## Co₂Au₁₀InSn₃ in Cm
DFT-PBEsol results
mean In–neighbor distance (12 nearest neighbors): 2.921 Å
mean Sn–neighbor distance (12 nearest neighbors): 2.953 Å

## Hf8InGaAl2N4 in Imm2
DFT (r2SCAN) results
mean In–neighbor distance (12 nearest neighbors): 3.091 Å